DFT results

crystal & symmetry & theory & absorption cross section per particle volume (C_abs/V) for a small sphere immersed in water, 400 to 700 nm [μm²/μm³] & absorption cross section per particle volume (C_abs/V) for a small sphere immersed in water, 700 to 1350 nm [μm²/μm³] \\
\hline
CMgPdRh₂ & P4/mmm & DFT-r2SCAN & 18 & 3.7 \\
Pd₂TiZn & I4/mmm & DFT-r2SCAN & 12 & 4.1 \\
Y3Pt2Si2 & Cmcm & DFT-r2SCAN & 19 & 5.8 \\
La8Ir3AuTe4 & R-3m & r2SCAN+rVV10 & 8.6 & 11 \\
Ba₂In₂Sr & C2/m & DFT-r2SCAN & 25 & 7.0 \\
ZrPd12In3 & P4/mmm & DFT-r2SCAN & 14 & 4.3 \\
BiInPd₆ & P4/mmm & DFT-r2SCAN & 12 & 2.9 \\
TaW & Cmme & DFT-r2SCAN & 13 & 4.9 \\
Mg2TiSn & P4/mmm & DFT-r2SCAN & 12 & 3.5 \\
LuNiGe & Pnma & DFT-r2SCAN & 16 & 7.1 \\
Se₃Y₄Zn & I4/mmm & DFT-r2SCAN & 25 & 9.4 \\
La8O5N3 & R-3m & DFT-r2SCAN & 43 & 6.2 \\
Cu₂GaYZn & Imm2 & DFT-r2SCAN & 29 & 3.2 \\
AgSe₄ & P2₁/c & r2SCAN+rVV10 & 39 & 6.1 \\
LaNiSn & C2/m & DFT-r2SCAN & 16 & 7.2 \\
Al₂CaNi₃ & P6/mmm & DFT-r2SCAN & 28 & 3.9 \\
BaCa₂PtSr & P4/mmm & DFT-r2SCAN & 44 & 7.6 \\
AgTe & C2/m & r2SCAN+rVV10 & 18 & 6.4 \\
Ni₂Se₆Ta₉ & P6̄2m & DFT-r2SCAN & 13 & 4.7 \\
BNb₂S & P6₃/mmc & DFT-r2SCAN & 16 & 6.5 \\
Au₅Ca₄Zn₂ & P2/m & DFT-r2SCAN & 26 & 7.7 \\
half-Heusler IrSnTi & - & DFT-r2SCAN & 13 & 2.9 \\
BaLaSe₄Sr₂ & P2/m & r2SCAN+rVV10 & 1.7 & 19 \\
BTaTi & Cmcm & DFT-r2SCAN & 14 & 6.3 \\
YSc3Al8 & R3m & DFT-r2SCAN & 14 & 3.8 \\
Au₅Ca₄Ge₂ & P2/m & DFT-r2SCAN & 20 & 10 \\
Ca₂SSn & R3̄m & r2SCAN+rVV10 & 33 & 8.2 \\
IrBi4 & R-3m & r2SCAN+rVV10 & 10 & 3.8 \\
CoLa₄Pt & C2/c & DFT-r2SCAN & 18 & 6.4 \\
ScPd5Te & P4/mmm & DFT-r2SCAN & 15 & 3.0 \\
B2 FeRh & Pm-3m & DFT-r2SCAN & 9.2 & 5.0 \\
RhSe & R3m & DFT-r2SCAN & 15 & 5.7 \\